r²SCAN predicts that a (1 0 5) slab of lanthanum niobium germanide LaNb$_{2}$Ge$_{2}$ (I4/mmm) has a work function of 3.3 eV.
r²SCAN predicts that the Heusler Ni$_{2}$NbGa(1 1 0) surface (Fm$\bar{3}$m) (NSP calculation) has a work function of 4.4 eV.
r²SCAN predicts that a (1 0 $\bar{1}$) slab of scandium titanium nitride Sc$_{5}$TiN$_{6}$ (C2/m) has a work function of 2.5 eV.
r²SCAN predicts that the AlB2-type VB$_{2}$(10$\bar{1}$1) surface has a work function of 4.7 eV. Measurements on VB2 (P6/mmm) find a work function of 3.88 eV (probably effective work function, type uncertain, thermionic emission).